Simulation summary

Compound; Space group; System; Functional; Result
Sn2GeSi5C4; Pm; -; r²SCAN; "calculated density 4.593 g/cm^3; average nearest-neighbor distance 1.984 Å; length of lattice vector a 5.198 Å; length of lattice vector b 3.044 Å; length of lattice vector c 11.43 Å; interaxial angle β in the conventional cell 94.91 deg"
monoclinic ScGaO₃(100) surface; C2/m; thickness t = 6.3 Å; MACE-MPA-0 (machine-learned potential); E_surf 0.50 J m-2
HfMoN2; P3m1; neutral N vacancy, 36-atom cell, from the pure elements; r²SCAN; energy of formation 0.85 eV
cubic NaCu₂; Fd-3m; La substituting for Na (La_{Na}), on 1 of 8 sublattice sites; MACE-MPA-0 (machine-learned potential); substitution energy -0.64 eV